Q: What does RPBE//rev-vdW-DF2 give for NbBr5 adsorbed on Si-terminated NbSi2(10-12) precovered with 13.7 Si per nm² (1.53 nm² cell) (remark: the same calculation in rev-vdW-DF2 missed its lab check on clean surfaces; the surface itself rearranges; the layer has a lower arrangement that the search missed)?
A: The adsorption energy (negative values indicate binding) is -0.32 eV.

Q: What does RPBE//r2SCAN+rVV10 give for the removal of one surface atom as SiF3(g) on initially bare Si(111), with adatoms and rest atoms (2×2), after adsorbing 15.6 F per nm² (1.53 nm² cell) (remark: not checked against measurements; a rebuilt layer, which a real surface needn't reach; an upper bound)?
A: The energy of removal at the most favourable site found, using surface ligands where any are needed is 2.19 eV.

Task: estimate the HSE result for the B-Hf pair (B_Si–Hf_Si) in quartz (silica) in P3_221 (charge 0, spin 1/2, about C1 symmetry, nucleus: Si with 4 O at 1.61 to 1.63 Å, 3.89 Å from the atom with the most spin) (remark: the isotropic part lacks core polarization).
Answer: ²⁹Si principal hyperfine coupling constant (smallest in magnitude) 1.09 MHz, middle principal silicon-29 HFC value by magnitude 1.56 MHz and largest-magnitude principal value of the ²⁹Si hyperfine tensor 1.58 MHz

Task: estimate the ωB97M-V/SMD//B3LYP-D4 result for the aqueous cleavage of the Si-N bond of Si(SiH3)2(NH2)-NHSiH3 (a cluster model of silicon-rich nitride) by HF with H3O⁺ (3 more waters included explicitly, 1 mol dm⁻³ etchant with its components already associated, proceeds associatively) (remark: this method missed its lab check; no saddle was found, so a constrained structure stands in for it).
Answer: electronic energy change from the separated reactants to transition state 3 (Si-N bond dissociation) -103.1 kJ/mol

Q: What does r²SCAN give for an O atom (bonded to 2 In and 2 Zn; 3.85 Å from the defect) at an O vacancy holding one H (charge -1; as H on metal; the missing O was bonded to 1 In, 1 Ga and 1 Zn; nearest metals Zn at 1.7 Å, In at 1.9 Å, Ga at 2.3 Å, Ga at 2.6 Å and Ga at 3.1 Å) in amorphous-phase InGaZnO4 (remark: such values missed their lab check; a learned potential made the glass; it may ionize in a larger cell; metals trap two of the electrons, and in HSE06 such forms are almost never as stable as charge +1)?
A: The ¹⁷O quadrupolar coupling constant C_Q is -1.71 MHz and the EFG asymmetry parameter η is 0.66.

Task: estimate the ωB97X-D3(BJ) result for the transition state of the gas-phase reaction Hf(CH3O)3Cp + SiH(OSiH3)3 → HfH(CH3O)2Cp + Si(OCH3)(OSiH3)3 (singlet path, step 1 of 2; second reactant: a molecular model of a hydride; surface modeled: silica).
Answer: silicon–oxygen distance for the bond that the reaction forms 2.55 Å and Mayer bond order of the Si–O bond formed in the reaction 0.13

Task: estimate the ωB97M-V/SMD//B3LYP-D4 result for the breaking of the Mo-O bond in a cluster model of MoO3, MoO2(OH)-OMoO2OH, by HF with H3O⁺ participation in the aqueous phase (3 more waters included explicitly, 1 mol dm⁻³ etchant with its components already associated, metal first takes up the new ligand) (remark: this method missed its lab check; rough, as its top isn't a saddle; the metal has fewer neighbors than in many solids, so may react far more easily than its film; the metal may hold too few waters; ωB97M-V's barriers on metals are below measured ones; forms with a further bridge, which can be much lower, were left out).
Answer: gas-phase electronic term ΔE‡_gas of the Gibbs energy of activation at 25 °C -69.9 kJ/mol, implicit solvation term in ΔG‡ (25 °C) 110.8 kJ/mol, ΔZPVE term in ΔG‡ (25 °C) -7.3 kJ/mol, thermal enthalpy correction to ΔG‡ (excluding ZPE) at 25 °C -0.8 kJ/mol and −TΔS‡ at 25 °C 0.8 kJ/mol

Task: estimate the PBEsol ΔSCF on HSE06 geometries result for an O atom (bonded to 2 Si at 1.60 to 1.61 Å with an angle of 153°; 3.2 Å from the defect's centre; 2.8 Å into the amorphous Si4O5N2 from the interface) at a Si dangling bond (backed by three Si, a model of the Pb1 centre) with added F (charge 0; 0.4 Å into the Si from the interface) in a stack of Si4O5N2/Si(001) (remark: atoms' shifts narrowly missed their lab check; one small model of the interface).
Answer: ΔE_B(O 1s) referenced to the average line position inside the a-Si4O5N2 layer without the defect -0.38 eV, initial-state part of ΔE_B(O 1s) w.r.t. the mean E_B of interior sites in amorphous Si4O5N2 with the defect absent -0.36 eV and O 1s CLS, screening part (ref. mean line inside defect-free a-Si4O5N2) -0.02 eV

Q: What does harmonic transition-state theory on r2SCAN+rVV10//rev-vdW-DF2 give for the reaction SiH3N(CH3)2* → SiH2N(CH3)2* + H* on Si-terminated CoSi2(111) precovered with 3.6 N(CH3)2 per nm² (simulation cell of 1.12 nm² in the surface plane) (remark: the same calculation in rev-vdW-DF2 missed its lab check on clean surfaces' barriers; may be too fast, as any rise to the separated fragments isn't counted)?
A: The log10 of the forward rate constant in s⁻¹ at 200 °C is 3.8, the log10 of the forward rate constant in s⁻¹ at 300 °C is 5.1, the log10 of the forward rate constant in s⁻¹ at 400 °C is 6.1 and the log10(reaction probability per collision from the gas) at 300 °C, site blocking by the layer ignored is -7.1.

Q: What does HSE06 on r2SCAN geometries give for an O atom (bonded to 3 In and 1 Zn; 3.97 Å from the defect) at interstitial H (charge +1; as a hydroxyl; nearest metals In at 2.5 Å, In at 2.6 Å, In at 2.7 Å, Ga at 2.7 Å and Zn at 3.0 Å) in a-InGaZnO (In:Ga:Zn = 5:1:6) (remark: such values missed their lab check; a learned potential made the glass)?
A: The ¹⁷O quadrupolar coupling constant C_Q is -2.44 MHz.

Q: What does r²SCAN give for copper on Ir sites in the IrAl(110) / Ta-terminated WC-type TaN(0001) coincidence interface (one impurity atom per 1.14 nm², near-coincidence match of 9:16 surface cells, in-plane rotation 5.9°, misfit accommodated by straining TaN -0.4% and -4.2%) (remark: not checked against measurements; an idealized interface, with no sites tried inside the TaN; the host has moments that may be an artifact; the conductor would break within itself first)?
A: The ΔE_seg (substitutional site in bulk IrAl → TaN fracture surface, < 0 if bound) is 0.35 eV.

Q: What does HSE06 on r2SCAN geometries give for a Zn atom (bonded to 3 O at 1.84 to 1.97 Å) in a-Ga-Zn-O (cation ratio Ga:Zn = 1:1) (melt-quench model no. 3, without defects) (remark: such values missed their lab check; a learned potential made the glass)?
A: The nuclear quadrupole coupling constant C_Q of ⁶⁷Zn is 49.6 MHz.

Q: What does PBEsol with a finer k-mesh on r2SCAN+rVV10 geometries give for (001)-oriented polar orthorhombic HfO2 (space group Pca2_1) between short-circuited (110)-oriented molybdenum electrodes (8 cation planes thick, bcc Mo strained to fit the film, abrupt single-domain model, polarization counted from cubic fluorite, with 1/2 H added for each outermost cation at its top interface, polarized away from the top interface) (remark: not checked against measurements; includes any change in the interface's reconstruction)?
A: The uncorrected ΔE_H vs. stoichiometric interface and H2 (0 K) is -0.48 eV per H added.

Task: estimate the rev-vdW-DF2 result for Al(CH3) on the (101) face of Al/Cu-terminated θ-CuAl2.
Answer: shortest adsorbate-to-substrate Al–Cu bond distance 2.52 Å, shortest aluminum-aluminum bond from adsorbate to surface 2.77 Å, d(Al–C) in the adsorbate 1.98 Å and d(C–H) in the adsorbate 1.10 Å

Task: estimate the GGA-PBEsol result for Pt at the coincidence interface of Cu(111) with N-terminated WC-type TaN(0001) (one solute atom per 0.66 nm², matched at 4:3 surface cells, rotated by 30°, TaN strained by -0.6% and -0.6%) (remark: the same calculation in r2SCAN missed its lab check; an idealized interface, with no sites tried inside the TaN; the fracture surfaces are metastable).
Answer: change in ideal work of separation per segregant atom, Rice-Wang thermodynamic model, segregant on the TaN fracture surface (negative if embrittling) 2.49 eV

Q: What does rev-vdW-DF2//r2SCAN+rVV10 give for the reaction SiH2CH3* → SiH(CH3)* + H* (decomposition of an adsorbed fragment; the group's H moves to a surface Ge atom that is two bonds from its site, and its Si atom bonds to a surface Ge atom that is two bonds from its site) at the two atoms of one dimer (Ge-SiH2CH3 and Ge-H) on Ge(001)-(2×1), bare except at the reaction site (2.56 nm² slab cell) (remark: not checked against measurements)?
A: The ΔE_rxn is 0.23 eV and the reaction energy to the product, at the best site found is -0.03 eV.

Q: What does transition-state theory on RPBE//r2SCAN+rVV10 give for the reaction CH3* + H* → CH4(g) (recombinative desorption) at the two atoms of one dimer (Ge-CH3 and Sn-H) on otherwise Cl-terminated Ge(001)-(2×1) (2.56 nm² slab cell) (remark: r2SCAN+rVV10 missed its lab check on barriers; the surface rearranged as it relaxed)?
A: The log k (base 10, s⁻¹), 300 °C is -1.8, the log k (base 10, s⁻¹), 400 °C is 0.5 and the log k (base 10, s⁻¹), 500 °C is 2.1.

Task: estimate the r2SCAN+rVV10 result for an O atom (in C2H3O2; bonded to C, and to Zn of the surface; one of 2 alike) of the adsorbed product of the step OH* + AcOH → OAc* + H2O on hydroxylated wurtzite ZnO(0001), with 5.6 bridging OH per nm² (coverage 0.92 per nm²) (remark: the slab has an unscreened polarization field; the product may have lower forms).
Answer: O–C bond length 1.26 Å, bond length between adsorbate O and surface Zn 1.98 Å and height h above the top non-H atom of the adsorbate-free slab 0.6 Å

Q: What does ωB97X-D3(BJ) give for an intermediate of the gas-phase ligand exchange MoHCp(CO)3 + AlCl3 → MoHCl(CO)3 + AlCpCl2 (S = 0, new bonds formed and old bonds not yet broken)?
A: The distance between the Mo and C atoms whose bond is broken in the reaction is 2.65 Å, the Mayer bond order of the Mo–C bond broken in the reaction is 0.55, the distance between the Al and Cl atoms whose bond is broken in the reaction is 2.19 Å, the Mayer bond order of the Al–Cl bond broken in the reaction is 0.81, the molybdenum–chlorine distance for the bond that the reaction forms is 2.55 Å and the Mayer bond order of the Mo–Cl bond formed in the reaction is 0.50.

Task: estimate the HSE06 on r2SCAN geometries result for an O atom (bonded to 3 In and 1 Zn; 2.87 Å from the defect) at an O vacancy (charge 0; the missing O was bonded to 2 In and 2 Zn; nearest metals In at 1.7 Å, In at 2.0 Å, Zn at 2.1 Å, Zn at 2.5 Å and In at 3.6 Å) in a-In-Zn-O (cation ratio In:Zn = 1:1) (remark: such values missed their lab check; a learned potential made the glass; the sign means little, as η is near 1).
Answer: ¹⁷O quadrupolar coupling constant C_Q -1.76 MHz

Q: What does r2SCAN on r2SCAN+rVV10 geometries give for a Mo atom (bonded to 2 O and 2 Cl, and to 2 O of the surface) of intact adsorbed MoO2Cl2 on OH/H-terminated AlN(10-10) (one OH on each top-layer Al, one H on each top-layer N) (coverage 1.08 × 10¹⁴ cm⁻²) (remark: the surface is metastable, as it has a lower form; less sure, as electrons probably drifted into a level that the hole pulls down)?
A: The Bader charge of Mo with the core hole (hole charge included) is 2.29 e and the number of electrons gained by the adsorbate on core-hole formation from Bader analysis, which overestimates the charge transfer is 0.25.

Q: What does rev-vdW-DF2 give for the H in-diffusion saddle point for the Si termination of PtSi(011) (axes b < a < c, the most weakly bound atom of an adsorbed layer of 10.1 H atoms/nm² (8 per cell), with the others left on the surface, between its most stable site up to 2.37 Å deep and that 2.37 to 4.73 Å deep)?
A: The H vib. freq. (fixed host, lower of 2 modes ⊥ to path) is 1103 cm-1 and the larger of the two hydrogen normal-mode frequencies transverse to the reaction path with the host immobilized is 1622 cm-1.

Task: estimate the PW6B95-D3(BJ)//ωB97X-D3(BJ) result for the prereaction complex for the ligand exchange InH2F(g) + BH3(g) → InH3(g) + BH2F(g) (spin multiplicity 1) (remark: not checked against measurements).
Answer: enthalpy change from the free reactants at 298 K -118.6 kJ/mol

Q: What does r2SCAN-D4/SMD//B3LYP-D4 give for the aqueous cleavage of the Si-O bond of Si(OH)3-OH by water (helped by ethylenediamine) (3 further explicit waters, etchant at 1 mol/L, associative path) (remark: this method missed its lab check; the change with temperature is unreliable)?
A: The per-bond log10 TST rate (rate in s⁻¹) for 1 M etchant at T = 80 °C is 5.1.

Task: estimate the RPBE at r2SCAN's lattice result for the Al-Hf pair (Al_Y–Hf_Y) in cubic yttrium oxide (charge -1, C1 symmetry, local vibrational mode: the 2nd highest of 2 found about its light atoms, mainly a stretch of O-Al) (remark: its lab check passed, but had no case like this).
Answer: harmonic vibrational wavenumber 645 cm-1

Task: estimate the RPBE-D3//r2SCAN+rVV10 result for Ta(NMe2)5 adsorbed on hydroxylated monoclinic HfO2(001), with 7.6 bridging OH per nm² (intact molecule, surface coverage 0.95 nm^-2) (remark: not checked against measurements).
Answer: E_ads (negative for stable adsorption) -1.17 eV

Task: estimate the PBEsol on r2SCAN+rVV10 geometries result for a free-standing 4-cation-layer (10-10) slab of hexagonal P-3m1 La2O3 (2×1 slab supercell, top and bottom each binding 5 H2O per 48 Å² cell, (hkl) in the 3.9 × 3.9 × 6.1 Å setting) (remark: the same calculation in r2SCAN+rVV10 missed its lab check).
Answer: γ_surf (mean of both faces, relative to the crystal and free H2O at 0 K) -0.97 J/m2

Task: estimate the ωB97X-D3(BJ) result for gaseous SbH(tBu)2⁻ (doublet, anion of: bis(tert-butyl)hydridoantimony) (remark: the ion is at best metastable).
Answer: center–ligand internuclear distance R(Sb–H) 1.749 Å, center–ligand internuclear distance R(Sb–C) 2.322 Å, angle between two Sb–C bonds 137 ° and C–Sb–H angle 82 °

Q: What does r2SCAN ΔSCF give for a metal with a share of the trapped electrons at interstitial H (charge -1; with two electrons trapped on metals) in amorphous In-Ga oxide (In:Ga = 2:1) (remark: not checked against measurements; a learned potential made the glass; without the cell's charged background, about 0.2 eV higher per unit of positive charge; most sites may ionize in a larger cell; some sites aren't minima in HSE06; most sites include a lasting rearrangement of the glass; most sites are probably less stable than at charge +1)?
A: The Ga 2p core-level shift (CLS) averaged over 10 Ga sites and referenced to the mean Ga binding energy in the defect-free film is -0.50 eV, the min. ΔBE(Ga 2p) (10 Ga sites, vs. mean Ga BE of the defect-free film) is -0.87 eV and the Ga 2p core-level binding energy shift relative to the Ga average in the defect-free film (maximum over 10 sites where the atom is Ga) is -0.18 eV.

Task: estimate the r²SCAN result for the C-H pair (C_As–H_i) in zinc-blende aluminum arsenide in F-43m (charge 0, C3v symmetry, local vibrational mode: the 5th highest of 9, mostly of atoms other than the defect's H and C, 2-fold degenerate, in a phonon gap) (remark: its lab check passed, but had no case like this).
Answer: harmonic vibrational wavenumber 311 cm-1

Q: What does harmonic transition-state theory on rev-vdW-DF2 give for the reaction (CH3)2NNH2* → N(CH3)2* + NH2* on Ir(111) precovered with 7.8 Cl per nm² (1.03 nm² cell) (remark: this method missed its lab check on clean surfaces' barriers; the barrier may be too high, as the path starts above the reactants' lowest state; the saddle has no imaginary mode on a rigid slab; the layer rearranges into a higher form than its reference, and a lower one may exist; the search may have missed a lower arrangement of the layer; any barrier to entering the layer is left out; may be too fast, as any rise to the separated fragments isn't counted)?
A: The log10(reaction probability per collision from the gas) at 300 °C, site blocking by the layer ignored is -7.6.

Q: What does GGA-PBEsol give for an uncharged 180° domain wall in an SnS-type monolayer of Ge2SSe (Ge and S above, Ge and Se below) (domain period of 10 cells (two walls), walls started on rows of upper-side metal atoms) (remark: not checked against measurements; the wall may be at a saddle, and functionals differ widely)?
A: The domain wall energy (negative if stripe domains are favored) is 49.02 meV/Å, the domain wall thickness from the maximum gradient between adjacent rows is 8.8 Å and the maximum polar displacement within a domain as a fraction of the single-domain value is 0.97.